Computed values

ordered Mg0.125Zn0.875Se [No. 121] was studied in HLE17, where its theoretical direct band gap equals 2.414 eV.
Within DFT-r2SCAN, BaSrSbI [No. 160] is found to have a formation enthalpy of -1.69 eV atom⁻¹.